Calculated properties

A surface Si atom (bonded to O and 2 C, and to O of the adsorbate; 1.9 Å below the adsorbate-free surface's top heavy atom) beside reacted benzaldehyde (turned into C8H9O (with CH3 from the slab, on Si)) on amorphous SiO2 with 2.1 OSiMe3 and 2.1 OH per nm² (coverage 0.69 per nm²) was studied in PBEsol ΔSCF on r2SCAN+rVV10 geometries (remark: its lab check passed, but had no case like this; one small patch, and a learned potential made the glass; the surface is metastable, as it has a lower form; other products may be lower), where its Si 2p3/2 core ionization energy (relative to the vacuum level of the surface with no adsorbate, calibrated using one experimental peak) equals 106.37 eV and its Si 2p3/2 relative binding energy (substrate line set to zero) equals -1.76 eV. A Si atom (in SiH3; bonded to 3 H, and to O of the surface) of the adsorbed product of the step SiH3(NiPr2) → SiH3* + NiPr2* on bare rutile TiO2(110) (coverage 0.87 per nm²) was studied in PBEsol ΔSCF on r2SCAN+rVV10 geometries (remark: its lab check passed, but had no case like this; the product may have lower forms), where its Si 2p3/2 core ionization energy (relative to the vacuum level of the surface with no adsorbate, calibrated using one experimental peak) equals 106.94 eV. A surface Si atom (bonded to Si and 2 Ge, and to C of the adsorbate; 2.0 Å below the adsorbate-free surface's top heavy atom) beside reacted AlMe2Cl (split into CH3AlCl2 (with Cl from the slab, on Cl) and CH3 (on Si)) on Cl-terminated Si0.5Ge0.5(100)-(2×1) (one Cl per dimer atom) (surface coverage 0.82 nm⁻²) was studied in r2SCAN ΔSCF on r2SCAN+rVV10 geometries (remark: its lab check passed, but had no case like this; one random arrangement of the alloy; other products may be lower), where its Si 2p3/2 core ionization energy (relative to the vacuum level of the surface with no adsorbate, calibrated using one experimental peak) equals 105.33 eV, its Si 2p3/2 relative binding energy (substrate line set to zero) equals 0.02 eV, its Si 2p3/2 initial-state shift vs. the substrate line equals -0.19 eV and its Si 2p3/2 XPS shift due to final-state effects, measured from the substrate's own peak equals 0.21 eV. A Si atom (in C2H6ClSi; bonded to 2 C and Cl, and to O of the surface) of reacted SiMe2Cl2 (split into C2H6ClSi (on O) and Cl (on Hf)) on am-HfO2 with a surface OH concentration of 6.7 per nm² (surface coverage 0.84 nm⁻²) was studied in r2SCAN ΔSCF on r2SCAN+rVV10 geometries (remark: its lab check passed, but had no case like this; one small patch, and a learned potential made the glass; other products may be lower), where its Si 2p3/2 core ionization energy (relative to the vacuum level of the surface with no adsorbate, calibrated using one experimental peak) equals 106.17 eV. Within r2SCAN ΔSCF on r2SCAN+rVV10 geometries, a Si atom (bonded to O and 3 C) of intact adsorbed SiMe3(OH) on bare NiSi(010), in the setting Pnma, whose b is the shortest axis (coverage 0.89 per nm²) (remark: its lab check passed, but had no case like this; the thin slab distorts; the surface is metastable, as it has a lower form; the hole is probably overscreened in this small cell) is found to have an E_B(Si 2p3/2) (E_F = 0, calibrated to one experimental line) of 102.02 eV, a Si 2p3/2 relative binding energy (substrate line set to zero) of 2.46 eV and a Si 2p3/2 XPS shift due to final-state effects, measured from the substrate's own peak of 2.01 eV. A surface Si atom (bonded to 4 N, and to O of the adsorbate; 1.5 Å below the adsorbate-free surface's top heavy atom) beside reacted acetic acid (split into C2H3O2 (on Si) and H (on N)) on amorphous Si3N4 terminated with 4.3 F and 4.3 NH per nm² (surface coverage 0.86 nm⁻²) was studied in PBEsol ΔSCF on r2SCAN+rVV10 geometries (remark: its lab check passed, but had no case like this; one small patch, and a learned potential made the glass; the surface is metastable, as it has a lower form; other products may be lower), where its Si 2p3/2 core ionization energy (relative to the vacuum level of the surface with no adsorbate, calibrated using one experimental peak) equals 107.23 eV and its Si 2p3/2 relative binding energy (substrate line set to zero) equals 0.37 eV. Within r2SCAN ΔSCF on r2SCAN+rVV10 geometries, a surface Si atom (bonded to N and 2 Si, and to O of the adsorbate; 1.6 Å below the adsorbate-free surface's top heavy atom) beside reacted HCOOH (inserted into a surface Si-Si bond) on Si(100)-(2×1), with one NH2 and one H on each dimer, and every NH2 on the same side of the row (coverage 0.85 per nm²) (remark: other products may be lower) is found to have a Si 2p3/2 core ionization energy (relative to the vacuum level of the surface with no adsorbate, calibrated using one experimental peak) of 104.62 eV, a Si 2p3/2 relative binding energy (substrate line set to zero) of 1.38 eV, a Si 2p3/2 initial-state shift vs. the substrate line of 0.68 eV and a Si 2p3/2 XPS shift due to final-state effects, measured from the substrate's own peak of 0.70 eV. Within PBEsol ΔSCF on r2SCAN+rVV10 geometries, a surface Si atom (bonded to H, 3 Co and 3 Si, and to Si of the adsorbate; 0.1 Å below the adsorbate-free surface's top heavy atom) beside intact adsorbed SiH3 on bare CoSi2(111), ending in a Si-Co-Si trilayer (coverage 0.91 per nm²) (remark: its lab check passed, but had no case like this) is found to have an E_B(Si 2p3/2) (E_F = 0, calibrated to one experimental line) of 99.60 eV and a Si 2p3/2 relative binding energy (substrate line set to zero) of 0.02 eV. A surface Si atom (bonded to 4 Ti, and to Hf of the adsorbate; 0.1 Å above the adsorbate-free surface's top heavy atom) beside intact adsorbed HfCp(NMe2)3 on bare (001) surface of C54-TiSi2 (surface coverage 0.64 nm⁻²) was studied in PBEsol ΔSCF on r2SCAN+rVV10 geometries (remark: its lab check passed, but had no case like this; the thin slab distorts; the surface is metastable, as it has a lower form; partly dissociated, with a bond stretched by over 18%; at best metastable, as a reacted form is lower), where its E_B(Si 2p3/2) (E_F = 0, calibrated to one experimental line) equals 99.29 eV and its Si 2p3/2 relative binding energy (substrate line set to zero) equals 0.13 eV.